## silicon, In-C pair (In_Si–C_i), charge -1, Cs symmetry, local vibrational mode: the 3rd highest of 3, mostly of atoms other than the defect's C
HSE06 at r²SCAN's lattice results
harmonic wavenumber for a supercell of 64 lattice sites with single-k-point sampling: 558 cm⁻¹

## hydroxylated α-cristobalite SiO2(101) (single silanols, 4.9 OH/nm²), band of the symmetric C-H stretch of CH3 bonded to O (one mode per cell) at the reacting site after the step O-H* + Hf(MeCp)2Me(OMe) → O-Hf(MeCp)2(OMe)* + CH4, computational cell 1.6 nm² in area
rev-vdW-DF2 results
remark: such values missed their lab check in r2SCAN+rVV10; the product may have lower forms
harmonic wavenumber: 2901 cm⁻¹